Within r²SCAN, GaSb (F-43m) with C on 3.12% of the Sb sites (5.5×10²⁰ cm⁻³) (periodic array of neutral dopants, at the undoped r2SCAN+rVV10 lattice, no spin-orbit coupling) (remark: not checked against measurements) is found to have an energy separation of the L valley from the lowest conduction band minimum in the undoped crystal of 0.194 eV and an energy above the CBM of the electron valley 0.81 of the way from the zone center to X, without doping of 0.557 eV. bulk GaAs (F-43m) in which 1.56% of the gallium sites are occupied by yttrium (impurity density 3.4×10²⁰ cm⁻³) (neutral dopants in a periodic supercell, undoped r2SCAN lattice parameters, without SOC) was studied in LAK on r²SCAN geometries (remark: not checked against measurements), where its energy separation of the L valley from the lowest conduction band minimum in the undoped crystal equals 0.271 eV and its shift of the L-point conduction band valley relative to E_C after doping equals 0.000 eV. ZnTe (F-43m) with Ga on 6.25% of the Zn sites (1.1×10²¹ cm⁻³) (periodic array of neutral dopants, at the undoped r2SCAN+rVV10 lattice, no spin-orbit coupling) was studied in r²SCAN (remark: not checked against measurements; its carriers are neither clearly free nor bound), where its energy separation of the L valley from the lowest conduction band minimum in the undoped crystal equals 0.355 eV. GaAs (F-43m) with Ca on 6.25% of the Ga sites (1.4×10²¹ cm⁻³) (periodic array of neutral dopants, at the undoped r2SCAN lattice, no spin-orbit coupling) was studied in TASK on r²SCAN geometries (remark: not checked against measurements), where its energy separation of the L valley from the lowest conduction band minimum in the undoped crystal equals 0.340 eV and its shift of the L-point conduction band valley relative to E_C after doping equals -0.041 eV.